With PET-OMAD-S (machine-learned potential), we obtain for Ba2CaAs2 in #72 a V/N of 34.7 Å³ per atom.
Calculations on TaVIr2 in #139 with SevenNet-l3i5 (machine-learned potential) yield a V/N of 15.1 Å³ per atom.
With GGA-PBEsol, we obtain for FrKNaP in #164 a V/N of 37.3 Å³ per atom.
Calculations on AgCu2SbTe4 in #121 with GGA-PBEsol yield a V/N of 28.7 Å³ per atom.
Calculations on SrLuF5 in #71 with HSE yield a V/N of 19.5 Å³ per atom.
Calculations on cesium hexachloroniobate(V) in #166 with PET-MAD-S 1.6 (machine-learned potential) yield a V/N of 32.0 Å³ per atom.
Calculations on ZrTi2NiSi4 in #6 ((001) in-plane biaxial strain of -3.6%) with TPSS yield a V/N of 15.2 Å³ per atom.
With SOGGA, we obtain for Ti2Mo2N3 in #139 a V/N of 10.4 Å³ per atom.
With GGA-PBEsol, we obtain for ordered CaMgSi0.75Ge0.25 in #107 a V/N of 22.9 Å³ per atom.
Calculations on V2GaC MAX phase (under uniaxial strain of +0.5% in the [1-100] direction) with r2SCAN+rVV10 yield a V/N of 11.7 Å³ per atom.
With PET-OMAD-S (machine-learned potential), we obtain for BaCuPS4 in #82 ((001) in-plane biaxial strain of +4.5%) a V/N of 25.5 Å³ per atom.
Calculations on YNbCN in #187 with vdW-DF3-opt2 yield a V/N of 12.6 Å³ per atom.